isolated Sn adatom on Ta(110) by DFT (PBEsol) (remark: the same calculation in r2SCAN+rVV10 missed its lab check on barriers) -> hopping diffusion barrier in the easiest direction 0.261 eV
GaN, Ca–F complex (Ca_{Ga}–F_{N}), charge 0, spin 1/2, about C1 symmetry, nucleus: F with 2 Ga at 1.96 to 1.98 Å and 1 Ca at 2.18 Å, part of the defect, 2.65 Å from the atom with the most spin by HSE06 hybrid DFT (remark: this charge is never the stable one; in a test radical the isotropic part was over 25% off the all-electron value) -> isotropic ¹⁹F hyperfine coupling a 837 MHz, axial ¹⁹F hyperfine coupling b (A∥ = a + 2b) 80.2 MHz
α-quartz SiO2, C–F complex (C_{O}–F_{O}), overall spin moment 0 μB when the defect charge is +1, 1 μB when it is 0 by r2SCAN + one-dimensional multiphonon theory with HSE06 coupling (remark: depends on where the coupling is taken; such values missed their lab check badly, and real capture can be far faster) -> direct multiphonon capture cross-section at 300 K (hole capture at charge 0) 2.5e-15 cm²
reaction Ru(C2H5)Cp(CO)2* + O* → Ru(C2H5)Cp(CO)* + CO2* on Ru(10-11) by harmonic transition-state theory on RPBE//rev-vdW-DF2 (remark: the saddle is only one stage's, and another may be higher; the barrier may be far too high, as the path may not begin at the reactant's lowest pose; DFT didn't follow the whole path) -> log10 of the forward rate constant in s⁻¹ (200 °C, per site at unit coverages) -5.0, log10 of the forward rate constant in s⁻¹ (300 °C, per site at unit coverages) -1.9, log10 of the forward rate constant in s⁻¹ (400 °C, per site at unit coverages) 0.3